hybrid DFT (HSE06) run on triclinic Zn6Se2TeS3 (P1) (remark: doubtful: it includes the strain energy of another functional's geometry) finished: mixing energy relative to Zn3SeTe2 and Zn3SeS2 in the Cc structure = 19.88 meV per atom